Simulation summary

| Crystal | Symmetry | Method | Result |
|---|---|---|---|
| F12K4MnPd3 | P-1 | HSE06 | site magnetic moment (max.) 4.30 Bohr magnetons; spontaneous magnetization 0.42 T |
| MgCoMnF6 | P42nm | r2SCAN+U | site magnetic moment (max.) 4.25 Bohr magnetons; spontaneous magnetization 0.00 T; energy of the lowest non-ferromagnetic order relative to the ferromagnetic state -9 meV per magnetic atom |